DFT results

Within HSE06, a substitutional Sc impurity at the Ge site in alpha-cristobalite germanium(IV) oxide (on 1 of 8 sublattice sites) is found to have a calculated width of the largest electronic gap close to E_F of 3.067 eV, a calculated HOMO-LUMO energy gap ΔE_HL of 2.201 eV, a net μ_spin per cell of 1 Bohr magnetons and a maximum local spin moment of 0.431 Bohr magnetons. In the lab, undoped GeO2 (rutile, P42/mnm) shows a band gap of 4.68 eV.